[r²SCAN + Landauer transport] bcc Mo(110)/N/bcc Mo(110) junction with 3.6 N atoms per nm², stacking from bottom to top, close-packed rows parallel (remark: this method missed its lab check on sharp joins of pure metals; an idealized interface): specific resistance (resistance × area) = 0.458 fΩ m², average probability of electron reflection = 34.6 %, ballistic Landauer conductance per unit area = 0.7568 ×10¹⁵ S/m²
[r²SCAN + Landauer transport] hcp Re (10-16)[1-210] symmetric tilt boundary (remark: this method missed its lab check; may depend on the cell's size; the boundary changed form in its last relaxation; may not be converged): specific resistance (resistance × area) = 1.26 fΩ m², average probability of electron reflection = 64.9 %, ballistic Landauer conductance per unit area = 0.5162 ×10¹⁵ S/m²
[PBEsol + Landauer transport] the asymmetric 46.8° grain boundary (1 -12 8)/(14 -3 2) (Σ19) in fcc Ir (remark: the same calculation in r2SCAN missed its lab check): specific resistance (resistance × area) = 0.501 fΩ m², R̄ (incident from (1 -12 8) grain) = 50.7 %, R̄ (incident from (14 -3 2) grain) = 50.8 %, ballistic Landauer conductance per unit area = 1.013 ×10¹⁵ S/m²
[r²SCAN + Landauer transport] CsCl-type IrAl(110) with 7.9 O/nm² at its interface with another CsCl-type IrAl(110), stacking from bottom to top, close-packed rows parallel (remark: this method missed its lab check on sharp joins of pure metals; an idealized interface; a lower structure may exist): specific resistance (resistance × area) = 11.1 fΩ m², average probability of electron reflection = 77.3 %, ballistic Landauer conductance per unit area = 0.06988 ×10¹⁵ S/m²
[LAK + Landauer transport] interface between bcc W(110) and CsCl-structured RuAl(110), stacking from bottom to top, 11:6 coincidence cell, strain ≤ 0.9%, close-packed rows rotated by 9° from one crystal to the next (remark: the same calculation in r2SCAN missed its lab check on sharp joins of pure metals; an idealized interface): specific resistance (resistance × area) = 1.70 fΩ m², mean electron reflection probability for incidence from the lower W = 49.3 %, mean electron reflection probability for incidence from the upper RuAl = 73.3 %, ballistic Landauer conductance per unit area = 0.3602 ×10¹⁵ S/m²
[r²SCAN + Landauer transport] the (116)[1-10] symmetric tilt grain boundary in C11b WSi2 (remark: this method missed its lab check on pure metals' clean boundaries; sensitive to the cell, as the crystal has few channels; may not be converged): specific resistance (resistance × area) = 3.44 fΩ m², average probability of electron reflection = 34.5 %, ballistic Landauer conductance per unit area = 0.1001 ×10¹⁵ S/m²
[r²SCAN + Landauer transport] hcp Ru(0001) – CsCl-type RuAl(110) heterointerface, listed bottom to top, 10:5 surface-cell match, strain ≤ 2.5%, close-packed rows parallel (remark: this method missed its lab check on sharp joins of pure metals; an idealized interface; it has moments that may be an artifact): specific resistance (resistance × area) = 1.15 fΩ m², mean electron reflection probability for incidence from the lower Ru = 67.2 %, mean electron reflection probability for incidence from the upper RuAl = 59.3 %, ballistic Landauer conductance per unit area = 0.5515 ×10¹⁵ S/m²
[r²SCAN + Landauer transport] Σ3 asymmetric tilt grain boundary in face-centred cubic aluminum that joins an (22-1) plane to an (001) plane about the [1-10] tilt axis (remark: this method missed its lab check): specific resistance (resistance × area) = 0.240 fΩ m², R̄ (incident from (22-1) grain) = 22.9 %, R̄ (incident from (001) grain) = 28.0 %, ballistic Landauer conductance per unit area = 1.059 ×10¹⁵ S/m²
[r²SCAN + Landauer transport] the (11-20) twin boundary in WC-type WC (remark: this method missed its lab check on pure metals' clean boundaries): specific resistance (resistance × area) = 12.9 fΩ m², average probability of electron reflection = 77.7 %, ballistic Landauer conductance per unit area = 0.06015 ×10¹⁵ S/m²
[r²SCAN + Landauer transport] the L12 Al3Sc(111) / one sheet of graphene / L12 Al3Sc(111) junction, listed from the bottom up, matched at 3:16:3 surface cells, strained by up to 0.9%, each crystal's close-packed rows turned from the last one's by 30° then 30°, the two leads aligned, taking the sheet's zigzag rows (remark: this method missed its lab check on sharp joins of pure metals; an idealized interface): specific resistance (resistance × area) = 30.2 fΩ m², average probability of electron reflection = 94.3 %, ballistic Landauer conductance per unit area = 0.03127 ×10¹⁵ S/m²
[LAK + Landauer transport] Σ3 asymmetric tilt grain boundary in face-centred cubic silver that joins an (22-1) plane to an (001) plane about the [1-10] tilt axis (remark: the same calculation in r2SCAN missed its lab check): specific resistance (resistance × area) = 0.118 fΩ m², R̄ (incident from (22-1) grain) = 10.7 %, R̄ (incident from (001) grain) = 7.92 %, ballistic Landauer conductance per unit area = 0.7885 ×10¹⁵ S/m²
[LAK + Landauer transport] Σ49 (853)[-111] symmetric tilt grain boundary in fcc Rh (remark: the same calculation in r2SCAN missed its lab check): specific resistance (resistance × area) = 0.457 fΩ m², average probability of electron reflection = 51.6 %, ballistic Landauer conductance per unit area = 1.128 ×10¹⁵ S/m²
[LAK + Landauer transport] interface between two Si-terminated fluorite NiSi2(111) slabs with 8 interfacial Cl atoms per nm², bottom layer named first, in-plane close-packed rows parallel, upper lead aligned with lower lead (remark: the same calculation in r2SCAN missed its lab check on sharp joins of pure metals; an idealized interface): specific resistance (resistance × area) = 55.8 fΩ m², average probability of electron reflection = 96.9 %, ballistic Landauer conductance per unit area = 0.01735 ×10¹⁵ S/m²
[LAK + Landauer transport] junction of (110)-oriented bcc Ta with (111)-oriented fcc Cu, stacking from bottom to top, 10:14 coincidence cell, strain ≤ 1.6%, close-packed rows rotated by 9° from one crystal to the next (remark: the same calculation in r2SCAN missed its lab check; an idealized interface): specific resistance (resistance × area) = 1.02 fΩ m², mean electron reflection probability for incidence from the lower Ta = 65.6 %, mean electron reflectivity seen from the upper Cu = 49.6 %, ballistic Landauer conductance per unit area = 0.5629 ×10¹⁵ S/m²
[PBEsol + Landauer transport] asymmetric 27.8° grain boundary (2 -8 7)/(-10 4 1) (Σ13) in CsCl-type RhAl (remark: the same calculation in r2SCAN missed its lab check on pure metals' clean boundaries; a lower structure may exist; a form of nearly equal energy has another resistance): specific resistance (resistance × area) = 3.41 fΩ m², R̄ (incident from (2 -8 7) grain) = 58.7 %, R̄ (incident from (-10 4 1) grain) = 61.4 %, ballistic Landauer conductance per unit area = 0.1762 ×10¹⁵ S/m²
[PBEsol + Landauer transport] fcc Ir(111) / 6 atomic planes of Ta-terminated anti-CdI2-type Ta2N(0001) / fcc Ir(111) junction, bottom layer first, near-coincidence cell with 9, 7 and 9 surface unit cells, strain no more than 0.2%, twist angles between neighbouring crystals' close-packed directions θ1 = 19°, θ2 = 19°, parallel lead orientations (no twin) (remark: the same calculation in r2SCAN missed its lab check on sharp joins of pure metals; an idealized interface): specific resistance (resistance × area) = 1.26 fΩ m², average probability of electron reflection = 70.5 %, ballistic Landauer conductance per unit area = 0.5604 ×10¹⁵ S/m²